{"formula": "N vacancy near the interface of SiO2 on Si3N4 (model 2)", "case": "in the amorphous Si3N4, 0.0 Å away from interface 1", "xc": "HISS", "remark": "one site in one model; the same calculation in HSE06 missed its lab check", "thermodynamic charge-state transition energy (0/-1) measured from the valence band top of amorphous Si3N4 [eV]": 3.41}